Calculations on Ti3NbO8 in P2/m with r2SCAN+U yield a net magnetization of 0.0 μB/atom.

Calculations on Ti_i in SrTiO3 (STO) in Imma, no. 74 with DFT-HSE06 (remark: By its imaginary polar vibration the perfect crystal would distort at 0 K, and these numbers are for the undistorted form) yield a (4+/3+) charge transition level above the VBM of 2.58 eV and a (4+/3+) charge transition level below the CBM of 0.81 eV.

With r2SCAN with HSE06 band edges, we obtain for Al_i in delafossite silver aluminum oxide in R-3m, no. 166 (remark: further charges may be stable) a (3+/2+) charge transition level above the VBM of 0.65 eV, a (3+/2+) charge transition level below the CBM of 2.16 eV, a (2+/+) charge transition level above the VBM of 1.15 eV and a (2+/+) charge transition level below the CBM of 1.65 eV.

With r2SCAN with HSE06 band edges, we obtain for Se_As in As2LaO2YZn2 in P4mm, no. 99 (site 1a at 0 0 0.46, in the growth that favours it most) a ΔHf (EF = E_VBM + Eg/2) of 0.92 eV.

Calculations on the (211) surface of Sc4Ir7Si6 in Im-3m (ending in 2 Sc over Si and, on the other side, ending in Si over 2 Si) with DFT-r2SCAN yield a surface energy γ̄ (mean of top and bottom surfaces) of 2.14 J m-2 and a directionally averaged mean tensile surface stress f of 1.6 N/m.

With DD-RSH-CAM, we obtain for interstitial O in BaGeO3 in P212121 a (-/2-) charge transition level above the VBM of 4.86 eV and a (-/2-) charge transition level below the CBM of 2.77 eV.

With DFT-r2SCAN, we obtain for a (101)-oriented AlIrPtTi surface in I-4m2, no. 119 (terminated by Pt over Al) a workfunction of 4.5 eV.

With DFT-HSE06, we obtain for N on As's site next to Se on As's site in zinc-blende GaAs in F-43m (remark: the host may rearrange around N_As–Se_As(-1)) a metastable (0/-) charge transition level above the VBM of 1.26 eV and a metastable (0/-) charge transition level below the CBM of 0.09 eV.

With DFT-r2SCAN, we obtain for a (0001)-oriented ErMn2 surface in P6_3/mmc, no. 194 (terminated by a half-occupied layer of Mn over Er) (remark: 4f moments left out) an atom-projected moment m of the Mn atoms closest to the surface of 4.03 μ_B.

Calculations on a (010) slab of BaTeO3 (barium tellurite) in P2_1/m, no. 11 (terminated by O over BaTeO, from the bulk band edges) with DFT-r2SCAN yield a conduction band minimum below the vacuum level of 2.9 eV.

Calculations on a (001)-oriented BiGeMnO5 surface in C2/c, no. 15 (terminated by a half-occupied layer of Mn over O) with r2SCAN+U yield a calculated energy gap at the surface of 1.34 eV.

Calculations on a (010)-oriented Ba2S4V surface in P2_1/m, no. 11 (terminated by a half-occupied layer of S over Ba2VS2 and 2 S, from the bulk band edges) with DFT-HSE06 yield a conduction band minimum below the vacuum level of 3.9 eV.

Calculations on the (Mg_Si + O_C) complex in 4H-silicon carbide in P6_3mc, no. 186 with DFT-r2SCAN yield a complex binding energy (energy released on pairing) for (Mg_Si–O_C)[+] formed from Mg_Si[-] + O_C[2+] of 2.68 eV, a complex binding energy (energy released on pairing) for (Mg_Si–O_C)[0] formed from Mg_Si[2-] + O_C[2+] of 3.51 eV and a complex binding energy (energy released on pairing) for (Mg_Si–O_C)[-] formed from Mg_Si[2-] + O_C[+] of 2.64 eV.

Calculations on the (100) surface of PdCrTeO6 in P42nm (ending in 3 O over PdCrTe) with DFT-r2SCAN yield a surface energy γ̄ (mean of top and bottom surfaces) of 1.12 J m-2 and a directionally averaged mean tensile surface stress f of 2.1 N/m.

Calculations on H_i in AlInO3 in P6_3/mmc, no. 194 with r2SCAN with HSE06 band edges yield a (+/-) charge transition level above the VBM of 3.71 eV and a (+/-) charge transition level below the CBM of 0.34 eV.

Calculations on a (010)-oriented BFeMnO4 surface in Pnma, no. 62 (terminated by BFeMnO4 over BFeMnO4) with r2SCAN+U yield an atom-projected moment m of the Mn atoms closest to the surface of 3.99 μ_B, an atom-projected moment m of the Fe atoms closest to the surface of 3.36 μ_B and an atom-projected moment m of the O atoms closest to the surface of 0.08 μ_B.

Calculations on a (100)-oriented Cu2S4SiSr surface in I-42m, no. 121 (terminated by 2 S over SrCu2Si, from the bulk band edges) with DFT-HSE06 yield a conduction band minimum below the vacuum level of 3.0 eV.

With DFT-r2SCAN, we obtain for pyrite-type rhodium disulfide a S–S nearest-neighbor distance of 2.14 Å and a nearest-neighbour bond length d(Rh–S) of 2.42 Å.

With DFT-r2SCAN, we obtain for the (110) surface of CdRh2O4 in Fd-3m (ending in half a plane of Rh over O, from the bulk band edges) an E_vac − E_VBM of 5.3 eV.

Calculations on Vac_I in I7Nb3Te in P3m1, no. 156 (site 3d at 0.5 0.5 0.22, in equilibrium with the phases into which the crystal would decompose) with r2SCAN+rVV10 with HSE06 band edges yield a formation energy at the VBM for charge state +1 of 0.49 eV and a formation energy at the VBM for charge state 0 of 1.53 eV.

With r2SCAN with HSE06 band edges, we obtain for N_O in double perovskite barium yttrium tantalate in Fm-3m, no. 225 (remark: further charges may be stable; The perfect crystal gains by a distortion that a defect or a carrier set off in another calculation, so it is probably unstable at 0 K, and these numbers are for the undistorted form) a number of unpaired electrons (q = +3) of 0.00, a number of unpaired electrons (q = +2) of 1, a number of unpaired electrons (q = 0) of 1 and a number of unpaired electrons (q = -1) of 0.00.

Calculations on Tl_Pb in B5NaO9Pb in P2_1/c, no. 14 (in the growth that favours it most) with r2SCAN with HSE06 band edges yield a ΔHf (EF = E_VBM + Eg/2) of 0.15 eV.

With DFT-HSE06, we obtain for a disordered solid solution of Ni0.75Cr0.25O in Fm-3m, no. 225 (remark: The cell didn't keep the structure that is given, since it was strained by 4%, so its values are those of a distorted form) a calculated VBM–CBM gap of 2.0 eV.

Calculations on a (001) slab of Sr2NiWO6 (strontium nickel tungstate) in I4/m, no. 87 (terminated by a half-occupied layer of Sr2O2 over NiWO4, from the bulk band edges) with DFT-HSE06 yield an E_vac − E_VBM of 4.6 eV.